{"compound": "[AlCl2(OH)(H2O)3] in aqueous solution", "system": "oct., spin mult. 1", "method": "B3LYP-D4/C-PCM with no outer waters", "smallest bond length between Al and Cl [Å]": 2.303, "longest Al–Cl bond [Å]": 2.315, "Al–OH bond length [Å]": 1.791, "shortest Al–O(aqua) bond length [Å]": 1.994, "d_max(Al–OH2) [Å]": 2.029}